Al4TeSeS2 in P3m1; PBE0@PBE; theoretical band gap 1.67 eV
tin magnesium oxide Sn3MgO4, two-dimensional crystal, +0.75% biaxial strain in its plane; PBE+D3(BJ) (remark: doubtful); ionization energy 4.67 eV